DFT results

crystal  space group  case  functional  remark  result
PuSn  Fm-3m  -  PBEsol+SOC  not the ground state  calculated bandgap energy 0.00 eV
MnCu4S5  No. 82  (001) plane strained biaxially by -2%  PBEsol+DMFT  -  calculated bandgap energy 0.00 eV
cubic Laves phase LaAl2  Fd-3m  -  MACE-MPA-0 (machine-learned potential)  -  min. optical phonon freq. at Γ (imag. as negative) 84.70 cm^-1
Mn5Ir  P4/mmm  -  PBEsol  doubtful  mass per unit volume 11.01 g/cm^3; average nearest-neighbor distance ⟨dNN⟩ 2.444 Å; lattice constant a 2.937 Å; c-axis length 8.161 Å; average Mn-site bond length (first coordination sphere) 2.542 Å